Crystal & Functional & Remark & Activation barrier from the adsorbed reactant [eV] & Energy of the transition state relative to the gas-phase reactant [eV] \\
\hline
SiO* + * → O* + Si* on Mo(321), with * a surface site & RPBE//rev-vdW-DF2 & the barrier may be too low, as DFT didn't follow the whole path & 0.40 & -3.48 \\
decomposition of surface-bound AlHF2 to surface-bound AlF2 and hydrogen adatom on Ru(0001) & optB88-vdW//rev-vdW-DF2 & the same calculation in rev-vdW-DF2 missed its lab check & 0.08 & -2.27 \\